Calculations on MoO2Cl2 adsorbed on a full inhibitor layer of bis(dimethylamino)dimethylsilane (bound by SiMe2(NMe2)2 + H* → SiC4H12N* + C2H7N; 1.7 per nm²), less one molecule per cell, on OH-terminated amorphous HfO2 (6.7 OH nm⁻²) (1.19 nm² periodic slab model) with r2SCAN+rVV10 (remark: one patch of a glass that a learned potential made) yield a shortest distance from the molecule's Mo to the surface's O of 2.06 Å, a shortest distance from the molecule's O to the surface's Hf of 2.21 Å, a height of the precursor's Mo above the undisturbed layer's top heavy atom of -3.0 Å and a net Bader charge of the adsorbed molecule of -0.25 e.
Calculations on RuO4 adsorbed on (101)-oriented α-cristobalite SiO2 with surface Si–H species at an areal density of 4.9 nm⁻² (1.63 nm² periodic slab model) with r2SCAN+rVV10 (remark: a lower, reacted state exists) yield a shortest distance from the molecule's Ru to the surface's O of 3.31 Å and a net Bader charge of the adsorbed molecule of -0.03 e.